K4PdAs2S8 in P-1, triclinic was studied in r²SCAN+rVV10, where its energy above hull equals 0.0 meV/atom, its cohesive energy equals 3.44 eV/atom and its density equals 2.82 g/cm³. Within DFT-r2SCAN, La2CuZnAs2O2 in P-4m2, tetragonal is found to have a mean Bader basin volume (La) of 19.7 Å³, a mean Bader basin volume (Cu) of 14.6 Å³, a mean Bader basin volume (Zn) of 13.9 Å³, a mean Bader basin volume (As) of 27.2 Å³ and a mean Bader basin volume (O) of 13.2 Å³. ZnPdP2O7 in Imma, orthorhombic was studied in DFT-HSE06, where its calculated least direct gap equals 2.15 eV and its calculated band gap with spin-orbit coupling equals 2.07 eV. Within r²SCAN shifted to the HSE06 gap, Na2In2ZrS6 in C2/m, monoclinic is found to have a refractive index at 589 nm (perpendicular to the ab plane) of 2.41, a refractive index at 589 nm (along a) of 2.83 and a refractive index at 589 nm (along b) of 2.86. SrNiP2O7 in P21/c, monoclinic was studied in r²SCAN+U, where its bulk over shear modulus equals 1.68, its longitudinal sound speed equals 5.81 km/s, its transverse sound speed equals 3.35 km/s, its mean sound speed equals 3.72 km/s, its Debye temperature equals 476 K and its minimum lattice thermal conductivity equals 1.3 W/(m K). La2Ag6In in P-3m1, trigonal was studied in DFT-r2SCAN, where its permittivity at 633 nm (ε1) equals -11 and its permittivity at 633 nm (ε2) equals 14. Bi6MgO7(PO4)2 in C2, monoclinic was studied in DFT-r2SCAN, where its nearest neighbours (P–O) equals 1.52 Å, its nearest neighbours (Mg–O) equals 1.95 Å and its nearest neighbours (Bi–O) equals 2.09 Å. FeCo14Ge in P4/mmm, tetragonal was studied in DFT-r2SCAN, where its formation energy equals 0.02 eV per atom. NiCr2O6 in P-1, triclinic was studied in r²SCAN+U, where its formation energy equals -1.63 eV per atom. Within DFT-r2SCAN, InVO4 in I41/amd, tetragonal is found to have a mean Bader charge (In) of 2.11 e, a mean Bader charge (V) of 2.28 e and a mean Bader charge (O) of -1.10 e. LaRhPdSb2 in P4/nmm, tetragonal was studied in DFT-r2SCAN, where its interband ε2 (3 eV) equals 11 and its interband ε2 (5 eV) equals 7.1. Within DFT-r2SCAN, Y2Ge9 in Pmmn, orthorhombic is found to have an electrons per atom (filled shells, Y 4d) of 2.1, a band centre from the Fermi level (filled shells, Y 4d) of -2.90 eV, an electrons per atom (filled shells, Ge 4s) of 1.4, a band centre from the Fermi level (filled shells, Ge 4s) of -8.52 eV, an electrons per atom (filled shells, Ge 4p) of 2.6 and a band centre from the Fermi level (filled shells, Ge 4p) of -3.62 eV. Within DFT-r2SCAN, Y4NiRh in C2/c, monoclinic is found to have an interband ε2 (3 eV) of 14 and an interband ε2 (5 eV) of 5.4. RbCu2OsCl8 in P-1 was studied in r²SCAN+rVV10, where its magnetic moment equals 0.00 μB per atom. Within r²SCAN shifted to the HSE06 gap, Li2SrCeF8 in I-4, tetragonal is found to have a refractive index at 589 nm (across c) of 1.57 and a refractive index at 589 nm (along c) of 1.60. NaCd2MoF8 in Cmmm, orthorhombic was studied in DFT-HSE06, where its calculated least direct gap equals 2.98 eV.